{"formula": "A15 Zr3Sn", "sg": "Pm-3n", "xc": "r2SCAN", "net magnetic moment [μB/atom]": 0.25}
{"formula": "Rb2PrTe2Br", "sg": "P-3m1", "xc": "HSE06", "remark": "4f levels left out", "computed band gap [eV]": 2.18}